First-principles data

When Al2 Li5 Mo3 O10 [#36] is calculated with r²SCAN+U, the cell volume per atom is 9.2 Å³ per atom.